{"compound": "RbNaO2", "space_group": "P63/mmc", "method": "DFT (r2SCAN)", "relative mass loss Δm/m_0 for the first O2 release step [%]": 5.7}